[r2SCAN] PdGeTeO6 [P312, #149]: volume = 11.4 Å³ per atom
[r²SCAN+rVV10] NaErSe2 [R-3m]: volume = 24.6 Å³ per atom
[r2SCAN] Pd2SnSb [P-6m2, #187]: volume = 20.3 Å³ per atom
[r2SCAN] YIr4B4 [P42/n, #86]: volume = 12.7 Å³ per atom
[r²SCAN+rVV10] Ca2SiSe4 [Fd-3m]: volume = 25.7 Å³ per atom
[r2SCAN] ZrCoB4 [Cmmm, #65], without spin polarization: volume = 8.7 Å³ per atom
[r²SCAN+rVV10] RbScI3 [P63/mmc, #194]: volume = 38.3 Å³ per atom
[HSEsol] CsHfO2F [P4/mmm]: volume = 15.1 Å³ per atom
[PBE] LaRhB [P63/mmc, #194]: volume = 18.1 Å³ per atom
[HSE06] NaHgO [P4/nmm, #129]: volume = 22.3 Å³ per atom
[PBE] Re2Be3B [P63/mmc, #194]: volume = 9.5 Å³ per atom
[r²SCAN+rVV10] PbThF6 [Pmc21, #26]: volume = 13.7 Å³ per atom
[r2SCAN] Eu(OH)Br2 [P21/m, #11]: volume = 21.9 Å³ per atom
[r2SCAN] NaTa2Se6 [C2/m]: volume = 25.1 Å³ per atom
[r2SCAN] Eu3Hg2 [P4/mbm, #127]: volume = 32.3 Å³ per atom
[r2SCAN] Cs3AlH4I2 [C2]: volume = 32.2 Å³ per atom